With DFT-HSE06, we obtain for a pair made of an Y-for-Al substitution and an O monovacancy in alpha-Al2O3 (charge -1, spin 1/2, about C1 symmetry, nucleus: Y with 7 O at 2.12 to 2.99 Å, part of the defect and with the most spin) (remark: hardly checked against measurements for such a metal; the orbital term is left out, and may be large; the isotropic part lacks core polarization) a ⁸⁹Y principal hyperfine coupling constant (smallest in magnitude) of 6.73 MHz, a ⁸⁹Y HFC principal value (middle in magnitude) of -8.43 MHz and a ⁸⁹Y principal hyperfine coupling constant (largest in magnitude) of -26.3 MHz. With DFT-HSE06, we obtain for Sn on Y's site in cubic Y2O3 (space group Ia-3) (charge 0, spin 1/2, on the Y site with 6 O at a mean 2.28 Å, about S6 symmetry, nucleus: Y with 6 O at 2.28 to 2.29 Å, 5.3 Å from the atom with the most spin, mean of 6 alike) (remark: this charge is never the stable one; the isotropic part lacks core polarization) a ⁸⁹Y principal hyperfine coupling constant (smallest in magnitude) of -1.72 MHz, a ⁸⁹Y HFC principal value (middle in magnitude) of -1.75 MHz and a ⁸⁹Y principal hyperfine coupling constant (largest in magnitude) of -1.89 MHz.